Calculated properties

We ran r²SCAN-L on AgCd₂Fe (space group P4/mmm) ((001)-plane biaxial strain: +1%) and found that its average volume per atom is 17.8 Å³ per atom.
We ran MACE-MPA-0 (machine-learned potential) on Ge₇S₅SeTe (space group R3m) and found that its average volume per atom is 22.5 Å³ per atom.